Computed values

Ag4 Sc1 Y1 in C2/m, #12
functional: DFT-HSE06
average volume per atom: 20.2 Å^3/atom

Au1 Ni4 Sc1 in F-43m, #216, +2.4% [111] uniaxial strain
functional: r²SCAN+SOC
calculated energy gap: 0.00 eV